Crystal; Symmetry; System; Functional; Remark; Result
YInB₂N₄; R3m, rhombohedral; -; PET-OMAD-S+D3(BJ) (machine-learned potential); -; "shear modulus (Hill average) 57.88 GPa; Young's modulus (Hill average) 142.8 GPa; elastic constant C11 311.9 GPa; elastic constant C12 80.68 GPa; elastic constant C13 21.79 GPa; elastic constant C33 90.79 GPa"
1T-HfS₂; P3̄m1, trigonal; uniaxially strained by -1% along [11̄00]; PBE+D3(BJ); -; "hole mass (harmonic mean over directions) 0.643 m_e; energy relative to the unstrained cell 0.939 meV/atom; uniaxial stress, positive in tension -1.391 GPa"
Ag₃Hg; Pm3̄m, cubic; -; PET-OMAD-S (machine-learned potential); -; "shear modulus (Hill average) 34.72 GPa; Young's modulus (Hill average) 94.34 GPa; elastic constant C11 141.9 GPa; elastic constant C12 95.88 GPa; elastic constant C44 45.77 GPa; Poisson's ratio (Hill average) 0.359"
Pd₃TeSe₅; P31m, trigonal; -; LDA; -; density of states within about 0.2 eV of the Fermi level 0.401 states/eV per atom
BaSr₂Ti₃O₉; P3̄m1, trigonal; -; GGA-PBE; -; "lattice constant a 5.609 Å; lattice constant c 6.864 Å; density 5.330 g/cm³; mean distance to the nearest neighbour 2.141 Å"
Sn₂SiGe₃; Cm, monoclinic; uniaxially strained by +1.5% along [010], zero transverse strain; GFN1-xTB (tight binding); -; "energy relative to the unstrained cell 1.803 meV/atom; uniaxial stress, positive in tension 1.409 GPa"
MgTe; Fm3̄m, cubic; -; GGA-PBE; -; bulk modulus 46 GPa
Ag₆Cr₂O₈BrCl; P4mm, tetragonal; -; LDA; -; "lattice constant a 7.162 Å; lattice constant c 5.207 Å; density 6.183 g/cm³; mean distance to the nearest neighbour 1.996 Å; shortest distance from Br to its first shell of neighbours 2.513 Å; longest distance from Br to its first shell of neighbours 2.701 Å"
Sr₂HfSnO₆; Fm3̄m, cubic; -; r²SCAN; -; calculated smallest direct gap 4.853 eV
BaSr₂P₂O₈; R3̄m, rhombohedral; +4.5% equibiaxial strain in (0001), other strain components zero; GGA-PBE; -; electron effective mass 0.42 m_e
gamma TiAl; -; -; GGA-PBEsol; -; volume 15.8 Å³/atom
SiSn; Pmma, orthorhombic; -2.4% (100) biaxial strain; PET-MAD-S 1.6 (machine-learned potential); without LO-TO splitting; highest zone-center phonon 425 cm-1
In₂GaAlAs₂P₂; Pmm2, orthorhombic; shear strain of +4.5% between the [100] and [010] directions; LDA; -; "mean distance to the nearest neighbour 2.438 Å; shortest distance from Al to its first shell of neighbours 2.385 Å; longest distance from Al to its first shell of neighbours 2.446 Å"
SbAsTa₂O₈; P1, triclinic; -; HSEsol; -; calculated smallest direct gap 3.638 eV
CrNi4; I4/m; -; PBE+D2; doubtful: it includes the strain energy of another functional's geometry; formation energy -0.02 eV/atom
Cd₂SSe; I2₁2₁2₁, orthorhombic; -; SCAN; doubtful: it includes the strain energy of another functional's geometry; formation energy -0.73 eV/atom
InGa₂AlO₆; R3, rhombohedral; -; r2SCAN+D4; doubtful; hole mass (harmonic mean over directions) 1.481 m_e
HgZnSSe; P3m1, trigonal; +1.6% (0001) biaxial strain; Stillinger-Weber (force field); -; lowest optical phonon at the zone centre (negative if imaginary) 39.23 cm⁻¹
rock-salt SrSe; Fm-3m; +2.4% uniaxial strain along [001]; GLLB-SC; -; hole mass (harmonic mean over directions) 0.530 m_e
Cu₃In₃Sb₂; Pmm2, orthorhombic; -; MACE-MPA-0 (machine-learned potential); -; volume 22.9 Å³/atom
ScPb₂TaO₆; C2/m, monoclinic; -; GGA-PBEsol; -; volume 13.2 Å³/atom
SnC; P3m1, trigonal; -; HSE06@PBE; -; calculated smallest direct gap 1.410 eV
4H-Ge; P6₃/mmc, hexagonal; -3% (0001) biaxial strain; PET-OMAD-S (machine-learned potential); -; "energy relative to the unstrained cell 20.03 meV/atom; mean in-plane stress, positive in tension -4.845 GPa"
MoN; P63/mmc; +2% biaxial strain in the (0001) plane; PET-OMAD-S (machine-learned potential); -; "energy relative to the unstrained cell 13.84 meV/atom; mean in-plane stress, positive in tension 11.02 GPa"